Simulation summary

With r2SCAN+rVV10, we obtain for a (110)-oriented surface of Ag3Hg2In3Te8 (silver mercury indium telluride) [P-4] (top layer AgHg2InTe4, then Ag2In2Te4, from the bulk band edges) an EA of 4.90 eV.
With r2SCAN+U, we obtain for a (10-10)-oriented surface of La7Mo7O30 (lanthanum molybdenum oxide) [R-3] (top layer 2 O (out of 5 O), then 2 O (out of 3 O), La (out of LaO), LaO, Mo, Mo (out of MoO), O, O (out of MoO), O (out of LaO), O, O (out of 3 O), 2 O, 3 O (out of 5 O) and LaMo, from the bulk band edges) an EA of 4.02 eV.
Calculations on the 3R-LaCuO2(01-12) surface (top layer O, then LaCu, from the bulk band edges) with r2SCAN yield an EA of 1.72 eV.
Calculations on a (10-1)-oriented surface of Ag3F8 (silver fluoride) [P2_1/c] (top layer a half-occupied layer of Ag, then AgF3, from the bulk band edges) with r2SCAN yield an EA of 7.51 eV.
Calculations on a (20-1)-oriented surface of Pt2SnSe6 (platinum tin selenide) [C2/m] (top layer Se, then 2 Se, from the bulk band edges) with HSE06 yield an EA of 4.55 eV.
Calculations on a (11-20)-oriented surface of Sr3Ni2O6 (strontium nickel oxide) [R-3c] (top layer 2 Sr, then 2 O, from the bulk band edges) with r2SCAN+U yield an EA of 1.66 eV.
Calculations on a (110)-oriented surface of Ni5O8 (nickel oxide) [C2/m] (top layer O, then O, from the bulk band edges) with r2SCAN+U yield an EA of 4.97 eV.
With r2SCAN, we obtain for the huntite-type YSc3(BO3)4(01-12) surface (top layer a half-occupied layer of O, then YBO (out of YScB2O2), a half-occupied layer of O and O, from the bulk band edges) an EA of 1.88 eV.
With r2SCAN, we obtain for the (100) surface of Be2Ge2AsP3 [C2] (ending in half a plane of AsP over BeGe, from the bulk band edges) an EA of 4.50 eV.
Calculations on the (001) surface of Ca3Ti2O7 [I4/mmm] (ending in O over Ca, from the bulk band edges) with r2SCAN yield an EA of 2.51 eV.
Calculations on the Y(SeO3)F(100) surface [P2_1/m] (top layer F, then Se, from the bulk band edges) with HSE06 yield an EA of 3.02 eV.
With HSE06, we obtain for the TlHgAsS3(111) surface [Cmce] (top layer S, then TlS, from the bulk band edges) an EA of 3.70 eV.
Calculations on a (100)-oriented surface of Ca3InP3 (calcium indium phosphide) [Pnma] (top layer a half-occupied layer of P, then Ca, Ca, P, Ca, InP, InP, Ca, P, Ca, Ca and 2 P, from the bulk band edges) with HSE06 yield an EA of 2.17 eV.
Calculations on the scheelite-type ZrGeO4(001) surface (top layer 2 O, then ZrGe, from the bulk band edges) with r2SCAN yield an EA of 3.36 eV.
With HSE06, we obtain for a (10-10)-oriented surface of Zn2InGaO5 (zinc indium gallium oxide) [P6_3/mmc] (top layer Zn2O3, then In2Ga2O4, from the bulk band edges) an EA of 4.17 eV.
With r2SCAN+rVV10, we obtain for the (100) surface of BaGa2As2 [P21/c] (ending in Ba over As, from the bulk band edges) an EA of 1.33 eV.
With HSE06, we obtain for the RbCON4H(001) surface [P-1] (top layer 2 N, then RbN, from the bulk band edges) an EA of 0.57 eV.
With r2SCAN, we obtain for the chalcopyrite CdSiAs2(101) surface [I-42d] (top layer a half-occupied layer of As, then Cd, from the bulk band edges) an EA of 3.65 eV. When CdSiAs2 (chalcopyrite, I-42d) is measured, the electron affinity is 3.85 eV.
Calculations on a (130)-oriented surface of Ba2MgAs2 (barium magnesium arsenide) [Cmc2_1] (top layer Ba, then Mg, from the bulk band edges) with HSE06 yield an EA of 1.75 eV.
With HSE06, we obtain for the (10-10) surface of Nd3BeCrS7 [P63] (ending in Nd over S, S and BeS, from the bulk band edges) (remark: 4f levels left out) an EA of 0.89 eV.
Calculations on a (011)-oriented surface of Na2NiCrF7 (sodium nickel chromium fluoride) [Imma] (top layer F (out of 3 F), then F, from the bulk band edges) with HSE06 yield an EA of 3.46 eV.
With HSE06, we obtain for a (100)-oriented surface of Ba2FeTaO6 (barium iron tantalum oxide) [Fm-3m] (top layer Ba2O2, then FeTaO4, from the bulk band edges) an EA of 0.76 eV.
Calculations on the (010) surface of AgS2O6F2 [P21/c] (ending in half a plane of F over O, half a plane of O, S, S, O, O, 2 O (out of 3 O), half a plane of F and 2 Ag, from the bulk band edges) with r2SCAN yield an EA of 7.47 eV.
With r2SCAN, we obtain for the Cd2SnSiP4(101) surface [I-4] (top layer a half-occupied layer of P, then Cd, from the bulk band edges) an EA of 4.02 eV.
Calculations on the (110) surface of β-MgMoO4 [C2/m] (ending in O over O and Mg, from the bulk band edges) with r2SCAN yield an EA of 3.15 eV.
With HSE06, we obtain for the wurtz-stannite Li2CdSiS4(110) surface (top layer Cd, then S, from the bulk band edges) an EA of 2.76 eV.
With r2SCAN+rVV10, we obtain for a (100)-oriented surface of CuN3 (copper nitride) [I4_1/amd] (top layer N, then CuN, from the bulk band edges) an EA of 3.88 eV.
Calculations on a (001)-oriented surface of MnTiS4 (manganese titanium sulfide) [P2/m] (top layer 2 S, then MnTi, from the bulk band edges) with r2SCAN+rVV10 yield an EA of 5.74 eV.
With HSE06, we obtain for the Cu(O2)F3(001) surface [P2/m] (top layer F, then CuF, from the bulk band edges) an EA of 7.87 eV.
Calculations on the Ca3PI3(310) surface [I4_132] (top layer a half-occupied layer of I, then Ca, from the bulk band edges) with HSE06 yield an EA of 2.54 eV.
With r2SCAN, we obtain for a (11-4)-oriented surface of Zn4MnS5 (zinc manganese sulfide) [Cm] (top layer Zn4MnS5, then Zn4MnS5, from the bulk band edges) an EA of 3.56 eV.
Calculations on the spinel CuFeCr4S8(110) surface (top layer a half-occupied layer of Cr2S4, then CuFeCr2S4, from the bulk band edges) with r2SCAN yield an EA of 5.37 eV.